Computed values

PtRuNi2Si4 (Pm) (+0.8% biaxial strain in the (001) plane) was studied in GGA-PBE, where its unit-cell parameter a equals 5.496 angstrom, its b equals 3.215 angstrom, its unit-cell parameter c equals 6.136 angstrom, its mass density equals 8.054 g cm⁻³, its average nearest-neighbor distance equals 2.365 angstrom and its distance from nickel to the closest atom in its first coordination shell equals 2.314 angstrom. cubic double perovskite CoMnLa₂O₆ (#225) was studied in PET-OMat-S (machine-learned potential), where its bulk elastic modulus equals 176 GPa. Within GGA-PBEsol, B1 YN ((001) plane strained biaxially by -1.6%) is found to have a strain-induced change in total energy of 10.12 meV atom⁻¹ and a half-trace of the in-plane stress tensor (compression negative) of -6.992 GPa. InCr₂LiF₈ (#97) was studied in GGA-PBE, where its mass density equals 4.291 g cm⁻³, its average nearest-neighbor distance equals 2.032 angstrom, its unit-cell parameter a equals 5.298 angstrom, its unit-cell parameter c equals 10.42 angstrom and its average of the 4 shortest interatomic distances from the Cr site equals 1.982 angstrom.